First-principles data

sodium iron aluminum silicide (Na3FeAl9Si5) (P-62m) was studied in PBE, where its lattice constant a equals 6.714 Å and its lattice constant c equals 8.111 Å. Within PBE, Sr3Ti2PbO9 (P4/mmm) is found to have a formation energy of -2.59 eV/atom. W2Nb2Se7Te (Pm) (under biaxial strain of +3% in the (001) plane) was studied in r²SCAN+D3(BJ), where its longest distance from W to its first shell of neighbours equals 2.748 Å and its strain normal to the (001) plane equals -1.111 %. Ga2PN (P-4m2) (P222 atomic arrangement) was studied in PBEsol, where its lattice constant a equals 3.515 Å, its lattice constant c equals 4.985 Å, its density equals 4.973 g/cm³ and its mean distance to the nearest neighbour equals 2.100 Å.